DFT (PBEsol) run on VCo3Ga2 (space group P4/mmm) finished: cell volume per atom = 11.4 Å3/atom